Calculated properties

RPBE predicts that Si diffusion along the Σ3 (110) twist grain boundary in bcc Mo (remark: the same calculation in r2SCAN missed its lab check) has a segregation energy relative to the most stable site in bulk Mo (negative = favourable) of -0.13 eV.